First-principles data

PBEsol run on AlFe (Cmcm, no. 63) (remark: without LO-TO splitting) finished: top optical phonon = 427 cm-1
PBEsol run on Co₂LaMgP₂ (P3̄m1, no. 164) (remark: without LO-TO splitting) finished: top optical phonon = 406 cm-1
PBEsol run on CsBrF2 (R-3m), +1.5% biaxial strain in the (0001) plane (remark: without LO-TO splitting) finished: top optical phonon = 451 cm-1
r2SCAN run on CaLaCu (Cmcm) (remark: without LO-TO splitting) finished: top optical phonon = 159 cm-1
PET-OMAD-S (machine-learned potential) run on ZnLaSi (P6̄m2, no. 187), +3% biaxial strain parallel to (0001) (remark: without LO-TO splitting) finished: top optical phonon = 282 cm-1
PBEsol run on InZn₂N (P6₃/mmc, no. 194) (remark: without LO-TO splitting) finished: top optical phonon = 332 cm-1
HSE06 run on Ir3Zn (Cmmm) (remark: without LO-TO splitting) finished: top optical phonon = 218 cm-1
MACE-MPA-0 (machine-learned potential) run on PbTa₂ (I4/mmm, no. 139), under biaxial strain of -3.6% in the (110) plane, other dimensions fixed (remark: without LO-TO splitting) finished: top optical phonon = 196 cm-1
HISS run on Mn₂Sr₂OSe₂F₂ (I4/mmm, no. 139) (remark: without LO-TO splitting) finished: top optical phonon = 458 cm-1
r2SCAN run on TiMoGeC3 (P3m1), -1.6% biaxial strain in the (0001) plane (remark: without LO-TO splitting) finished: top optical phonon = 773 cm-1
r2SCAN run on AlCa₃N₃ (P4/mmm, no. 123) (remark: without LO-TO splitting) finished: top optical phonon = 982 cm-1
MEAM (force field) run on L12-ordered PtFe₃ (remark: without LO-TO splitting) finished: top optical phonon = 230 cm-1